First-principles data

r²SCAN+rVV10 run on clean TiN(100), reaction C5H13O2Si* → C3H7* + C2H6O2Si* at a full inhibitor layer of trimethoxy(propyl)silane (bound by Si(nPr)(OMe)3 → SiC5H13O2* + CH3O*; 1.7 per nm²), 1.78 nm² of surface per supercell (remark: an unconfirmed saddle; the saddle may be that of another motion) finished: Bader net atomic charge of the reacting Ti at the saddle point = 1.90 e, Bader net atomic charge of the reacting Si at the saddle point = 1.77 e, Bader net atomic charge of the reacting C at the saddle point = -0.38 e